Computed values

Compound	Case	Method	Remark	Transition level above valence band of monolayer WS2 (+2/+1) [eV]	Transition level above valence band of monolayer WS2 (+2/0) [eV]
O vacancy near the interface between amorphous HfO2 and monolayer WS2, HfO2 on top	within a-HfO2, 6.1 Å beyond interface 1, first shell of 3 Hf	r2SCAN+rVV10	one site in one model; one charge is only metastable; includes a wider rearrangement of the stack; not converged with the cell's size; a lower structure may be missing; the same calculation in HSE06 missed its lab check	2.31	2.37